{"compound": "baddeleyite-type HfO2", "system": "defect pair of a substitutional silicon impurity at the hafnium site and a substitutional nitrogen impurity at the oxygen site, in its lowest form at each charge", "method": "DD-r2SCAN", "remark": "not checked against measurements", "min eig(P_ij), elastic dipole tensor, q = -1, E_F − E_VBM = 0 (positive for expansion) [eV]": -3.9, "P_2 (principal elastic dipole components ordered P_1 ≤ P_2 ≤ P_3, positive = expansive), q = -1, E_F = E_VBM [eV]": 3.4, "largest principal value of the elastic dipole tensor in charge state -1 with the Fermi level at the VBM (positive for lattice expansion) [eV]": 10.6}
{"compound": "4H-SiC", "space_group": "P6_3mc, #186", "system": "interstitial gold, in its lowest form at each charge", "method": "DD-r2SCAN", "remark": "not checked against measurements", "min eig(P_ij), elastic dipole tensor, q = +1, E_F − E_VBM = 0 (positive for expansion) [eV]": 23.3, "P_2 (principal elastic dipole components ordered P_1 ≤ P_2 ≤ P_3, positive = expansive), q = +1, E_F = E_VBM [eV]": 27.0, "largest principal value of the elastic dipole tensor in charge state +1 with the Fermi level at the VBM (positive for lattice expansion) [eV]": 27.4}